When ordered BaS0.2Se0.8 in Immm is calculated with PBEsol, the enthalpy of formation is -2.07 eV atom⁻¹. When Ba4N4ClF in C2 is calculated with PBEsol, the enthalpy of formation is -1.50 eV atom⁻¹. When In2AlBSb4 in Amm2 is calculated with PBEsol+D3(BJ) (remark: doubtful: it includes the strain energy of another functional's geometry), the enthalpy of formation is 0.25 eV atom⁻¹. We ran r2SCAN on Cu4CdHgBr8 in Amm2 and found that its enthalpy of formation is -0.63 eV atom⁻¹. We ran LDA on TiSe2 in P63/mmc and found that its enthalpy of formation is -1.02 eV atom⁻¹. We ran HSE06 on ZrNbSi4C6 in Pmm2 (remark: doubtful: it includes the strain energy of another functional's geometry) and found that its enthalpy of formation is -0.10 eV atom⁻¹. When Ca3Bi3As2PS3 in Cm is calculated with r2SCAN, the enthalpy of formation is -1.07 eV atom⁻¹. When Y2TiHf3Ir6 in Immm is calculated with rVV10+SOC, the enthalpy of formation is -0.79 eV atom⁻¹. When HfSn2ZrS8 in C2/m is calculated with r2SCAN, the enthalpy of formation is -1.09 eV atom⁻¹. We ran PBEsol on Ti5VAlC3 in R3m and found that its enthalpy of formation is -0.63 eV atom⁻¹. We ran PBEsol on In4NPAs2 in P-4m2 and found that its enthalpy of formation is -0.03 eV atom⁻¹. We ran r2SCAN on TiV2TaSi4 in Pmm2 and found that its enthalpy of formation is -0.34 eV atom⁻¹. When ZrTaSn2Te8 in P2/m is calculated with PET-OMat-S (machine-learned potential) (remark: doubtful: it includes the strain energy of another functional's geometry), the enthalpy of formation is -0.35 eV atom⁻¹. When MgSnS3 in R-3 is calculated with r²SCAN+rVV10 (remark: doubtful: it includes the strain energy of another functional's geometry), the enthalpy of formation is -1.01 eV atom⁻¹. We ran PET-OMat-S (machine-learned potential) on CaFeRhP2 in C2 and found that its enthalpy of formation is -0.91 eV atom⁻¹. When ZrW2Se8 in P-3m1 is calculated with rVV10, the enthalpy of formation is -0.24 eV atom⁻¹. We ran SevenNet-l3i5 (machine-learned potential) on YLu2Ag3 in P4/mmm and found that its enthalpy of formation is -0.35 eV atom⁻¹. When PbH3F in Pnma is calculated with r²SCAN+D3(BJ), the enthalpy of formation is -0.27 eV atom⁻¹. We ran PET-OMat-S (machine-learned potential) on ZnHg2S2Se in Cmc21 and found that its enthalpy of formation is -0.34 eV atom⁻¹. We ran r2SCAN on BeCdSnPbP4 in I-4 and found that its enthalpy of formation is -0.12 eV atom⁻¹. When MoIrRh3Ni3 in P-4m2 is calculated with LDA, the enthalpy of formation is -0.02 eV atom⁻¹. When C6Br3F3 in C2/c is calculated with SCAN (remark: doubtful: it includes the strain energy of another functional's geometry), the enthalpy of formation is -0.45 eV atom⁻¹. When Mo2Mn2FeCoGa2 in P-4m2 is calculated with r2SCAN (remark: doubtful: it includes the strain energy of another functional's geometry), the enthalpy of formation is 0.09 eV atom⁻¹. Measurements on YC2 (I4/mmm) find a formation enthalpy of -27 kcal/mol (298 K). We ran PBEsol on YC2 in C2/m and found that its enthalpy of formation is -0.32 eV atom⁻¹. We ran r²SCAN+D4 on BiAsS3 in R3m and found that its enthalpy of formation is -0.25 eV atom⁻¹. We ran r2SCAN on HgZn2Te3 in Cm (Cm ordering) and found that its enthalpy of formation is -0.43 eV atom⁻¹. We ran PBEsol on Y2Pt3PdAl2 in P3m1 and found that its enthalpy of formation is -1.12 eV atom⁻¹. We ran PBEsol on Cs2KHS2O8 in C2/m and found that its enthalpy of formation is -1.82 eV atom⁻¹. We ran PBEsol on Cr5Re2 in I4/mmm and found that its enthalpy of formation is 0.04 eV atom⁻¹. When NaHgTe in C2/m is calculated with HSE06 (remark: doubtful: it relaxed to a cell whose proportions differ from the given one's by over 8%), the enthalpy of formation is -0.58 eV atom⁻¹. We ran OFR2 on ordered In0.5Ga0.5Bi in Amm2 (remark: doubtful: it includes the strain energy of another functional's geometry) and found that its enthalpy of formation is 0.00 eV atom⁻¹. When ZrS2 (P-3m1) is measured, the formation enthalpy is -135.3 kcal/mol, or -1.956 eV/atom (298 K). When ZrS2 in Fd-3m is calculated with rSCAN, the enthalpy of formation is -1.80 eV atom⁻¹.